{"formula": "triclinic Fe3As2O8", "sg": "P-1", "case": "biaxially strained by +2% in the (001) plane", "xc": "optB88-vdW+U", "largest spin moment on one atom [μB]": 3.748}
{"formula": "hexagonal MnAl2Pb", "sg": "P63/mmc", "xc": "MACE-MPA-0 (machine-learned potential)", "volume [Å³ per atom]": 18.7}
{"formula": "tetragonal PdZnIn4", "sg": "P4/mmm", "xc": "DFT (LDA)", "volume [Å³ per atom]": 21.0}
{"formula": "monoclinic Sn3Hg3Se2Te4", "sg": "C2/m", "case": "50% unlike-species pairs, C2/m ordering", "xc": "PET-OMAD-S (machine-learned potential)", "shear modulus (Hill average) [GPa]": 14.29, "Young's modulus (Hill average) [GPa]": 38.75, "energy relative to the Cm order [meV/atom]": -2.611, "Poisson's ratio (Hill average)": 0.356, "longitudinal speed of sound in a polycrystal [km/s]": 2.787, "transverse speed of sound in a polycrystal [km/s]": 1.318}
{"formula": "tetragonal Ta2Co2Al", "sg": "P4/mbm", "xc": "DFT (LDA)", "volume [Å³ per atom]": 13.7}
{"formula": "tetragonal MgCuZn2O4", "sg": "I-42m", "case": "under 6 GPa pressure", "xc": "DFT-PBEsol", "volume [Å³ per atom]": 11.3}
{"formula": "L12-ordered CoPt3", "xc": "AM05", "elastic Debye temperature [K]": 330.2}
{"formula": "cubic TiRhCoZn", "sg": "F-43m", "xc": "DFT-r2SCAN", "formation energy [eV per atom]": -0.54}
{"formula": "Ti6CSb", "sg": "R-3", "xc": "optB88-vdW", "remark": "doubtful: it includes the strain energy of another functional's geometry", "formation energy [eV per atom]": -0.42}
{"formula": "orthorhombic C2H2N2O", "sg": "Pnma", "case": "under 3 GPa pressure", "xc": "HSE06+D3", "longest distance from C to its first shell of neighbours [Å]": 1.469, "change in volume [%]": -15.19}
{"formula": "hexagonal titanium(II) selenide", "sg": "P-6m2", "xc": "GFN1-xTB (tight binding)", "elastic constant C13 [GPa]": 63.51, "elastic constant C33 [GPa]": 166.7, "elastic constant C44 [GPa]": 38.30, "Poisson's ratio (Hill average)": 0.295, "longitudinal speed of sound in a polycrystal [km/s]": 4.301, "transverse speed of sound in a polycrystal [km/s]": 2.318}
{"formula": "monoclinic ordered Y3Sc0.5Ga0.5N4", "sg": "P2/m", "xc": "r²SCAN-L", "hole mass (harmonic mean over directions) [m_e]": 0.431, "median energy of the optical transitions [eV]": 4.439}
{"formula": "trigonal Hf3Br2Cl4", "sg": "P3m1", "case": "biaxially strained by -0.75% in the (0001) plane", "xc": "HSE06+D3", "calculated band gap [eV]": 1.08}
{"formula": "triclinic C4H5N3Se", "sg": "P-1", "case": "under 3 GPa pressure", "xc": "r²SCAN+D3(BJ)", "longest distance from N to its first shell of neighbours [Å]": 1.317, "change in volume [%]": -14.02}
{"formula": "trigonal Mg2Y3Sn", "sg": "P-3m1", "case": "biaxially strained by +2.4% in the (0001) plane", "xc": "DFT-PBEsol", "volume [Å³ per atom]": 26.8}
{"formula": "monoclinic iron(II) chloride", "sg": "P21", "xc": "HISS", "remark": "not the ground state", "calculated band gap [eV]": 4.67}
{"formula": "orthorhombic Mn2IrCo2NiAl2", "sg": "Imma", "xc": "SevenNet-l3i5 (machine-learned potential)", "formation energy [eV per atom]": -0.38}
{"formula": "orthorhombic TlPbIBr2", "sg": "Cmc21", "xc": "DFT (LDA)", "remark": "doubtful: it includes the strain energy of another functional's geometry", "formation energy [eV per atom]": -0.98}
{"formula": "triclinic Sr2Te3", "sg": "P-1", "xc": "HISS", "elastic Debye temperature [K]": 163.0}
{"formula": "tetragonal Sc2Ir3PdSi4", "sg": "P-4m2", "xc": "DFT-r2SCAN", "bulk modulus [GPa]": 187}
{"formula": "Mg3ZnSeS2Te", "sg": "C2", "xc": "PET-OMat-S (machine-learned potential)", "formation energy [eV per atom]": -1.08}
{"formula": "Pb8SSe7", "sg": "P-6m2", "xc": "DFT-PBEsol", "calculated smallest direct gap [eV]": 1.028}
{"formula": "tetragonal NbMoPt6", "sg": "P4/mmm", "case": "-1.5% biaxial (001) strain at constant perpendicular cell length", "xc": "LDA (VWN)", "net magnetic moment [μB per atom]": 0.00}
{"formula": "BaLaAgS3", "sg": "Cmcm", "xc": "DFT-PBEsol", "calculated band gap [eV]": 1.71}